DFT results

We ran r2SCAN on HSE06 geometries on the point defect Au_{Al} in wurtzite aluminium nitride (charge 0, spin 1, about C1 symmetry, nucleus: Al with 4 N at 1.86 to 1.89 Å, 3.25 Å from the atom with the most spin) (remark: the isotropic part lacks core polarization) and found that its isotropic ²⁷Al hyperfine coupling a is -8.04 MHz and its axial ²⁷Al hyperfine coupling b (A∥ = a + 2b) is 0.23 MHz.